With DFT (r2SCAN), we obtain for SnSi3 [Pmmn] a volumetric mass density of 3.598 g/cc, a mean nearest-neighbor separation of 2.403 Å, an a-axis lattice constant of 4.035 Å, a cell parameter along the b axis of 8.086 Å, a lattice parameter c of 5.742 Å and an average distance from the Sn site to its 4 nearest neighbors of 2.585 Å.
With DFT (LDA), we obtain for Ba2SrCaTe4 [I4/mmm] (remark: doubtful: it includes the strain energy of another functional's geometry) an enthalpy of formation of -1.70 eV/atom.
With DFT (PBEsol), we obtain for Pd₅ZrAs [No. 123] a room-temperature resistivity of 28.4 μΩ cm.
Calculations on CSi9 [I-4] with DFT (LDA) yield a theoretical minimum direct energy gap of 1.032 eV.
With BEEF-vdW, we obtain for InAl₂GaAs₂PSb [No. 6] a highest Γ-point phonon frequency of the simulation cell of 390.3 cm^-1 and a mixing energy relative to GaAl₃As₂PSb and GaIn₃As₂PSb in the Pm structure of 3.334 meV per atom.
With HSEsol, we obtain for Zn₃HgSe₂Te₂ [No. 160] a mean atomic volume of 26.5 Å^3/atom.
Calculations on BiOsBa₂O₆ [No. 148] (+1.5% uniaxial strain along [1-100]) with B3LYP (remark: not the ground state) yield a mean atomic volume of 15.9 Å^3/atom.
With DFT (r2SCAN), we obtain for Nb3Pb [Cmcm] a minimum optical phonon frequency ω_min at the Γ point (imaginary modes negative) of -131.5 cm^-1.